Simulation summary

When a dilute solid solution of osmium in β-WB is calculated with r²SCAN, the enthalpy of solution of Os substituting for W is 0.96 eV, the enthalpy of solution of Os substituting for W at the solubility limit is 1.11 eV, the change in supercell volume on replacing one tungsten atom with osmium is -0.6 Å³ and the Os–vacancy binding energy for Os on the W site is 0.32 eV.
We ran r²SCAN+rVV10 on Th3Sn2N2 (space group C2/m) and found that its total magnetic moment per atom is 0.00 μ_B/atom.
When the (211) facet of Th$_{2}$MgGa$_{2}$ (space group No. 127) is calculated with r²SCAN, the E$_{vac}$ − E$_{F}$ is 3.48 eV.
When the (0001) facet of kagome FeSn is calculated with RPBE, the RPBE E$_{ad}$(COOH) is -0.53 eV, the RPBE E$_{ad}$(HCOO) is -1.09 eV and the E$_{ads}$(COOH) − E$_{ads}$(HCOO) (RPBE) is 0.553 eV.
When Sr$_{16}$HfSn$_{15}$O$_{48}$ (space group No. 87) is calculated with HSE06, the atomic volume is 13.2 Å3/atom.
We ran r²SCAN on an interstitial He atom ($\mathrm{He_{i}}$) in Nb$_{14}$S$_{5}$ (space group No. 62) and found that its binding energy E$_{b}$ of one inserted He atom is -3.00 eV, its partial atomic volume of a single added He atom is 7.2 Å³ and its net cell magnetic moment change ΔM for one added He atom is 0.00 μB.
We ran r²SCAN+U on BaCaVO(PO$_{4}$)$_{2}$ (space group No. 14) and found that its theoretical density is 3.95 g cm⁻³ and its formation energy with respect to competing phases is -8 meV/atom.
We ran r²SCAN on Gd$_{2}$LuNi$_{9}$ (space group No. 166) and found that its shear modulus is 59 GPa and its Young's modulus (Y) is 156 GPa.
When the (11$\bar{2}$) facet of ordered Hf$_{0.75}$Zr$_{0.25}$O$_{2}$ (space group No. 2) is calculated with band alignment (HSE06, as a correction to r²SCAN), the ΔE$_{c}$ vs cubic SiC (HSE06) is 2.01 eV, the HSE06 hole injection barrier from cubic SiC is 1.33 eV and the minimum band offset relative to cubic SiC at the most stable surface (HSE06) is 1.33 eV.
We ran r²SCAN on DyIr6B4 (space group P6/mmm) and found that its bulk modulus B$_{0}$ is 254 GPa.
We ran r²SCAN+rVV10 on Ca5Ga2Bi6 (space group Pbam) and found that its theoretical density is 6.72 g cm⁻³, its formation energy with respect to competing phases is -5 meV/atom, its E$_{coh}$ is 3.24 eV per atom and its DOS(E$_{F}$) is 0.16 per eV per atom.
When La$_{4}$Ir (space group No. 57) is calculated with PBEsol, the atomic volume is 31.0 Å3/atom.